DFT results

We ran PBE on VNb5C6 [R32] (at 3 GPa) and found that its electronic density of states near the Fermi level (within about 0.4 eV) is 0.773 states/eV per atom.
We ran PBE on Ti<sub>8</sub>C<sub>5</sub> [No. 166] (-2.25% (0001) biaxial strain, out-of-plane dimension fixed) and found that its electronic density of states near the Fermi level (within about 0.4 eV) is 0.499 states/eV per atom, its strain energy is 18.88 meV per atom and its average in-plane stress (σ<sub>xx</sub> + σ<sub>yy</sub>)/2 (tensile > 0) is -11.22 GPa.
When Ti2SiGe3 [C222] (+2% biaxial strain in the (001) plane, other dimensions held) is calculated with PBEsol (remark: doubtful: the average over energy may be far from the value at the Fermi level itself, and can even change the other way), the electronic density of states near the Fermi level (within about 0.4 eV) is 0.370 states/eV per atom.
When LiCu<sub>3</sub>Si<sub>2</sub> [No. 164] is calculated with PBE, the electronic density of states near the Fermi level (within about 0.4 eV) is 0.359 states/eV per atom.